formula  space group  system  functional  remark  result
InGaZnO$_{4}$ in a low-density amorphous state at 5.24 g/cm³  -  O atom (bonded to 3 In; 3.37 Å from the defect) at interstitial H (charge -1; as a hydroxyl; nearest metals In at 2.5 Å, In at 2.7 Å, Zn at 2.8 Å, In at 2.8 Å and In at 3.1 Å)  r2SCAN  such values missed their lab check; a learned potential made the glass; metals trap two of the electrons, and in HSE06 such forms are almost never as stable as charge +1; includes a lasting rearrangement of the glass  nuclear quadrupole coupling constant C_Q of ¹⁷O 4.58 MHz; asymmetry parameter of the nuclear quadrupole interaction 0.43
amorphous In-Zn oxide (In:Zn = 1:3)  -  O atom (bonded to 1 In and 3 Zn; 2.98 Å from the defect) at an O vacancy (charge 0; the missing O was bonded to 1 In and 3 Zn; nearest metals Zn at 1.7 Å, Zn at 1.9 Å, In at 2.2 Å, Zn at 2.4 Å and Zn at 3.1 Å)  r2SCAN  not checked against measurements; a learned potential made the glass; it may ionize in a larger cell; with the core hole its sign may differ  initial-state ΔBE(O 1s) vs. the O mean in the defect-free film 0.30 eV; initial-state chemical shift of the O 1s XPS binding energy from the same atom's defect-free value 0.09 eV
amorphous In-Ga-Zn-O (In:Ga:Zn = 5:1:3)  -  Ga atom (bonded to 4 O at 1.82 to 1.89 Å), defect-free, melt-quenched sample 4  r2SCAN  such values missed their lab check; a learned potential made the glass  quadrupole interaction constant C_Q of the ⁷¹Ga nucleus -16.2 MHz; asymmetry parameter of the nuclear quadrupole interaction 0.74
clean Si(100) surface in the p(2×2) buckled-dimer reconstruction  -  etch step CH3F(g) → CH3 (on 1 Si) + F (on 1 Si) (CH3F breaking its C-F bond), surface area of 1.18 nm² per cell  rev-vdW-DF2//r2SCAN+rVV10  not checked against measurements  ΔE‡ relative to the adsorbed state 0.14 eV; saddle-point energy relative to the separated reactants -0.25 eV; activation energy of the reverse reaction 3.22 eV; overall activation barrier (maximum energy increase from any state to a subsequent one) 0.14 eV
clean Co(0001) surface  -  MoCl5 adsorbed on a full inhibitor layer of acetylacetone (enol) (bound by Hacac → C5H7O2* + ½ H2; 2.7 per nm²), less one molecule per cell,, at a gas pressure of 10 Pa, in a 1.47 nm² simulation cell  transition-state theory on r2SCAN+rVV10  not checked against measurements; the inhibitors move aside, over an unknown barrier; with estimated vibrations  log10 θ$_{eq}$ of the intact molecule at 400 °C, neglecting reactions 0.0
SrF2(111)  -  reaction Sr* + F* + SiH4(g) → SrH* + SiH3F(g) at a top Sr atom (originally bonded to 7 F), 1.29 nm² cell  r2SCAN+rVV10  not checked against measurements  ΔE$_{rxn}$ for the ligand-uptake step 1.36 eV
gaseous MoFCl5  -  -  PBE0-D3(BJ)  -  dipole moment μ 0.87 D; energy of the highest-lying occupied molecular orbital -9.15 eV; computed HOMO-LUMO separation 3.24 eV; zero point energy 23.9 kJ mol⁻¹; entropy at 298 K and standard pressure 416 J/(mol K); ω of the strongest IR band (harmonic) 400 cm-1
ruthenium thermal ALD on Ru(10$\bar{1}$5), metal precursor Ru(C5H5)2, co-reactant HCOOH  -  doses: 10 Pa for 2 s then 100 Pa for 10 s, with 5 s purges  a mean-field microkinetic model on r2SCAN+rVV10//rev-vdW-DF2 (worse than guessing on published processes)  this model missed its lab check; every site acts as a step edge in the model; the precursor already loosens a ligand as it lands; the model has no sink for the precursor's carbon, so any that stays limits growth; no growth of Ru; that may be false, as this functional puts deposition too far uphill; the cycles swing, perhaps falsely, and their mean is taken  net growth per cycle (GPC) of Ru at 300 °C 0.14 atoms/nm²
N$_{2}$H$_{4}$* on Ir(111) at an acac precoverage of 3.1 nm⁻²  -  1.61 nm² cell, acac: acetylacetonate  r2SCAN+rVV10//rev-vdW-DF2  the same calculation in rev-vdW-DF2 missed its lab check on clean surfaces; the layer rearranges into a higher form than its reference, and a lower one may exist; the layer has a lower arrangement that the search missed; the search may have missed a lower arrangement of the layer  adsorption energy (negative values indicate binding) -1.86 eV
the gas-phase reaction RhCl(PF3)2 + NH3 → Rh(NH2)(PF3)2 + HCl  -  -  r2SCAN-D4//PBE0-D3(BJ)  not checked against measurements  ΔrH(298 K) 81.8 kJ mol⁻¹
F-terminated m-ZrO$_{2}$($\bar{1}$11) (18.0 F nm⁻²)  -  reaction Zr* + 4 F* + 4 HCl(g) → Zr vacancy + ZrCl4(g) + 4 HF(g) at a top Zr atom (originally bonded to already come out onto the surface, 6.4 Å from its site, and has 6 F), surface: rebuilt, cell area: 1.33 nm²  HSE06-D3(BJ)//r2SCAN+rVV10  r2SCAN+rVV10 missed its lab check on which materials etch; the surface has many rebuilt forms, and lower ones may exist; the surface is metastable, as it has a lower form  overall reaction energy, normalised to the number of atoms removed 3.02 eV
MoO$_{2}$Cl on Mo(110)  -  -  r2SCAN+rVV10//rev-vdW-DF2  the same calculation in rev-vdW-DF2 missed its lab check; some starts fell apart, so it may be short-lived  adsorption energy (negative values indicate binding) -5.95 eV; energy of formation from Mo(s), HCl(g), H$_{2}$O(g) and H$_{2}$(g) -4.00 eV
ordered Ga$_{0.125}$Al$_{0.875}$N  No. 8  nickel interstitial, atomically ordered alloy  HSE06  a lower state may be missing; a further charge may be stable; this method missed its lab check  highest stable defect charge state 2 e
gallium phosphide (GaP)  -  gallium vacancy defect, charge -2, spin 1/2, about C3v symmetry, nucleus: P with 3 Ga at 2.35 to 2.36 Å, with the most spin  PBEsol on HSE06 geometries  -  atomic spin population (Voronoi partitioning) 0.456 electrons
HCOOH on clean α-Al$_{2}$O$_{3}$(0001)  -  molecular adsorbate, areal density 0.73 nm⁻²  r2SCAN+rVV10  at best metastable, as a reacted form is lower in r2SCAN+rVV10  E$_{ads}$ (negative for stable adsorption) -1.53 eV
gas-phase dissociation ZnMe(StBu) → Zn(StBu) + CH3  -  -  PBE0-D3(BJ)//ωB97X-D3(BJ)  not checked against measurements  D_0 3.00 eV
gas-phase reaction SiEt(NMe2)3 → Si(NMe2)3 + Et  -  -  a collision-limit estimate on CCSD(T)//PBE0-D3(BJ)  not checked against measurements  upper limit of log10 k∞ (k∞ in s⁻¹) at 200 °C -19.9; upper limit of log10 k∞ (k∞ in s⁻¹) at 300 °C -12.8; upper limit of log10 k∞ (k∞ in s⁻¹) at 400 °C -7.9
ceria (CeO$_{2}$)  -  nitrogen interstitial, chemical potentials referenced to the elemental phases  rev-vdW-DF2 with HSE06 band edges  a lower state may be missing; not checked against measurements  defect formation energy E^f for a mid-gap Fermi level 3.59 eV; energetically most favorable charge state, Fermi level halfway between VBM and CBM 1 e
initially bare NiAl(110), after adsorbing 1.1 H per nm²  -  0.92 nm² cell  rev-vdW-DF2//r2SCAN+rVV10  r2SCAN+rVV10 missed its lab check on level shifts  surface work function 4.84 eV; ΔΦ relative to the unmodified surface -0.05 eV
Nb$_{3}$Se$_{4}$  No. 176  r²SCAN geometry  HSE06  -  Sharvin conductance per unit area through the (0001) plane 0.270 ×10¹⁵ S/m²; Sharvin conductance per unit area through the (10$\bar{1}$0) plane 0.0390 ×10¹⁵ S/m²; Sharvin conductance per unit area through the (11$\bar{2}$0) plane 0.0390 ×10¹⁵ S/m²; Sharvin conductance per unit area through the (10$\bar{1}$1) plane 0.252 ×10¹⁵ S/m²
3C-silicon carbide  No. 216  oxygen interstitial, zero net charge  r2SCAN  -  d$_{NN}$(O–C) 1.41 Å; d$_{NN}$(O–Si) 1.59 Å; distance between O and its 2nd closest neighboring Si atom 2.04 Å; oxygen–carbon separation for the 2nd to 3rd closest neighbouring carbon atoms 2.49 Å
Zr$_{5}$Sn$_{3}$Si  No. 193  r²SCAN geometry  r2SCAN + Boltzmann transport with a constant mean free path  this method missed its lab check; the bands' parts of the mean Hall coefficient nearly cancel, so unequal scattering could change even its sign; so anisotropic that a polycrystal's value can lie far from the mean  295 K Hall concentration (unsigned, from the mean Hall coefficient) 3.62 ×10²² cm⁻³; Hall mobility per nanometre of carrier mean free path (T = 295 K) 0.736 cm2/V·s
H interstitial near the amorphous HfO$_{2}$/amorphous In$_{2}$O$_{3}$ interface  -  host a-In$_{2}$O$_{3}$, depth from interface 2: 1.7 Å, bonded neighbors: 1 O at q = +1, 2 In at q = -1  r2SCAN  one site in one model; one charge is only metastable; the same calculation in HSE06 missed its lab check  trap energy E$_{T}$ − E$_{V}$ for the +1/-1 transition, with respect to the a-In$_{2}$O$_{3}$ valence band 3.06 eV
niobium nitride (NbN)  No. 187  H bound to the N vacancy, H adjacent to 6 Nb and 2 N  PBEsol on rescaled r2SCAN geometries  not checked against measurements  interstitial H–vacancy binding energy without zero-point correction (positive = attractive) 0.70 eV; trapping energy of interstitial hydrogen at the vacancy (positive if trapping is favourable, including r2SCAN zero-point energy) 0.85 eV